DFT results

With r2SCAN meta-GGA, we obtain for rhombohedral N6Nb5Ta (R3) a lattice constant a of 5.492 Å, a lattice constant c of 18.06 Å, a density of 7.703 g/cm³ and a mean distance to the nearest neighbour of 1.974 Å. With HSE06+D3, we obtain for LuScH2Br4 (P-6m2) a lattice constant a of 3.663 Å, a lattice constant c of 14.30 Å, a density of 5.412 g/cm³ and a mean distance to the nearest neighbour of 2.466 Å.